When indium-site cadmium in ordered Ag₃In₀.₅Al₀.₅ (R3̄) (sublattice concentration 1/4) is calculated with PET-OMat-S (machine-learned potential), the ΔE_sub is 0.08 eV.
We ran r2SCAN+D3(BJ) on ordered W₀.₄Mo₀.₆SSe (Cm) and found that its unit-cell parameter a is 12.89 Å, its lattice parameter b is 3.235 Å, its unit cell dimension c is 14.54 Å, its density is 6.962 g/cc, its average nearest-neighbor distance is 2.440 Å and its conventional unit-cell parameter β is 107.7 deg.